Holes in W3MoSe6S2 (P3m1) was studied in r²SCAN+SOC (remark: The undoped crystal's own electrons and holes change the coefficient by 10 μV/K or more up to 10¹⁸ per cm³ at 600 K and up to 10¹⁹ at 900 K, and the second set's often at heavier doping and lower temperature too. Those values, of which some even have their sign reversed, hang on the gap, and on giving electrons and holes the same relaxation time. r2SCAN usually makes a gap too narrow. HSE06 gives these bands a gap of 0.78 eV), where its thermoelectric power (TEP) at 600 K with doping of 1e+18 per cubic centimetre equals 445 μV K⁻¹, its thermoelectric power (TEP) at 600 K with doping of 1e+19 per cubic centimetre equals 398 μV K⁻¹, its thermoelectric power (TEP) at 600 K with doping of 1e+20 per cubic centimetre equals 206 μV K⁻¹ and its thermoelectric power (TEP) at 600 K with doping of 1e+21 per cubic centimetre equals 64 μV K⁻¹.